First-principles data

* K3NaCuCl6 (R-3m): DFT (PBEsol) formation energy -1.52 eV/atom
* InGaAlSb3 (#8), started as Cm (form 2): LAK (remark: doubtful: it includes the strain energy of another functional's geometry) formation energy -0.26 eV/atom
* Li4Ga4SSe7 (#156): PBE+D3(BJ) formation energy -0.63 eV/atom
* B1 cadmium sulfide: SevenNet-0+D3(BJ) (machine-learned potential) formation energy -0.64 eV/atom [experimental value: CdS (P63mc): formation enthalpy -161.9 kJ/mol (single crystal, 298 K)]
* Pb2Ti2P3Cl3 (#187): MACE-MPA-0 (machine-learned potential) formation energy -0.63 eV/atom
* CsMn2F6 (#227): PBE+U formation energy -2.97 eV/atom
* TaVN2 (#164): DFT (PBEsol) (remark: doubtful: it includes the strain energy of another functional's geometry) formation energy -1.17 eV/atom
* In3Ag5O4 (#8): MACE-MPA-0 (machine-learned potential) (remark: doubtful: it relaxed to a cell whose proportions differ from the given one's by over 8%) formation energy -0.35 eV/atom